Computed values

- YB2C (space group Pbam), temperature: 3200: PET-MAD, by classical dynamics mean linear thermal expansion from 300 K to 3200 K in dynamics under a universal potential 10.3 10⁻⁶/K
- Lu3Ir8B6 (space group Fmmm): DFT (r2SCAN) volume 13.3 Å³/atom
- NaLiBe2N2 (space group P21): r²SCAN+rVV10 net magnetic moment 0.00 μB/atom
- CsBi2CuS4 (space group R3m): r²SCAN+rVV10 density 6.02 g/cm³, energy above competing phases 62 meV/atom, cohesive energy 3.40 eV/atom
- Na4MoO4 (space group C2/m): DFT (r2SCAN) density 3.15 g/cm³, energy above competing phases 44 meV/atom, cohesive energy 4.15 eV/atom
- NeTl2Ca3O4 (space group P-3m1): DFT (r2SCAN) net magnetic moment 0.00 μB/atom
- NaCaY2F9 (space group P63): DD-RSH-CAM with spin-orbit coupling theoretical band gap 14.02 eV
- Ba2BiNbO6 (space group R-3): DFT (r2SCAN) net magnetic moment 0.00 μB/atom
- Sr3TiIrO7 (space group I4mm): DFT (r2SCAN) (remark: the magnetic order is undecided) largest atomic moment 0.46 μB, magnetisation 0.07 T, size of the spin polarisation at Fermi level 76 %, lead of parallel spins over the best other order 0.0 meV per magnetic atom
- EuSiSe3 (space group P21): r²SCAN+rVV10 net magnetic moment 1.40 μB/atom
- YbMnB4 (space group P6/mmm): DFT (r2SCAN) net magnetic moment 0.45 μB/atom
- NaAg3S2 (space group Fd-3m): a fit to the RPA's screening (on r²SCAN's bands) inverse range of the screening 1.30 Å⁻¹